DFT results

[r2SCAN] NiAgIn4 intermetallic (P4/mmm, No. 123) (remark: without LO-TO splitting): highest phonon wavenumber at q = 0 (without LO–TO splitting) = 185 1/cm